Computed values

At the PET-OMat-S (machine-learned potential) level, Ga3Al2P2Sb3 (R3m) shows a wavenumber of the lowest-lying optical phonon at the Brillouin zone centre (negative if imaginary) of 34.41 cm^-1.